First-principles data

| compound | space group | case | method | remark | result |
|---|---|---|---|---|---|
| Hf3S4Te2 | P3m1 | Zr substituting for Hf (site 2 of 3), 1 in 12 | r2SCAN+D3(BJ) | - | density of states within about 0.4 eV of the Fermi energy 0.197 states/eV per atom |
| V2Pt2SSe7 | Pm | point defect I_Se (site 2 of 7), 1 in 14 | r2SCAN+D3(BJ) | doubtful: the average over energy may be far from the value at the Fermi level itself, and can even change the other way | density of states within about 0.4 eV of the Fermi energy 0.228 states/eV per atom |
| intermetallic Y12Ni6Sn | Im-3 | point defect Sn_Ni^0, 38-atom cell | HSE06 | - | density of states within about 0.4 eV of the Fermi energy 0.566 states/eV per atom |
| intermetallic Sc3Ru2In3 | P31m | - | HSE06 | - | density of states within about 0.4 eV of the Fermi energy 0.547 states/eV per atom |
| CsCl-type LaAg | Pm-3m | point defect In_Ag, 1 in 16 | GGA-PBEsol | - | density of states within about 0.4 eV of the Fermi energy 1.080 states/eV per atom |
| intermetallic Y2AgZn4Al3 | P-4m2 | point defect V_Zn^0 (site 2 of 3), 30-atom cell | HSE06 | - | density of states within about 0.4 eV of the Fermi energy 0.372 states/eV per atom |
| Y3PdNiCuAl3 | P3 | point defect Ni_i^0, 27-atom cell | HSE06 | - | density of states within about 0.4 eV of the Fermi energy 0.496 states/eV per atom |
| La4Pd2Sn5 | C2/m | Ca substituting for La (15-fold site), 1 in 12 | vdW-DF-C09 | - | density of states within about 0.4 eV of the Fermi energy 0.541 states/eV per atom |
| intermetallic BaZnIn | C2/m | - | SG4 | - | density of states within about 0.4 eV of the Fermi energy 0.692 states/eV per atom |
| ruthenium platinum nickel germanide Ru3PtNi3Ge4 | P3m1 | point defect V_Ge^0 (8-fold site), 33-atom cell | GGA-PBEsol | - | density of states within about 0.4 eV of the Fermi energy 0.783 states/eV per atom |
| manganese tin indium sulfide MnSnIn4S8 | R3m | point defect V_S^0 (next to 3 In and 1 Sn), 28-atom cell | LDA | not the ground state | density of states within about 0.4 eV of the Fermi energy 0.295 states/eV per atom; spin polarization ratio near the Fermi energy -24.72 %; net spin magnetic moment per cell 4.547 Bohr magnetons; largest local magnetic moment (spin contribution) 3.430 Bohr magnetons |
| RuPt6Pd | P4/mmm | - | HSEsol | - | density of states within about 0.4 eV of the Fermi energy 1.006 states/eV per atom |
| calcium platinum nickel silicide Ca2Pt3NiSi4 | P-4m2 | point defect V_Si^0 (site 3 of 3), 30-atom cell | r²SCAN | - | density of states within about 0.4 eV of the Fermi energy 0.432 states/eV per atom |
| Pd7ZnAs2Te2 | I4/mmm | - | HSE06 | - | density of states within about 0.4 eV of the Fermi energy 0.301 states/eV per atom |
| intermetallic Sc2HfIr9 | P4/mmm | point defect N_i^0, 24-atom cell | r²SCAN | - | density of states within about 0.4 eV of the Fermi energy 0.661 states/eV per atom |
| Zr3Co2Sn3 | P-62m | - | BLYP | - | density of states within about 0.4 eV of the Fermi energy 0.682 states/eV per atom |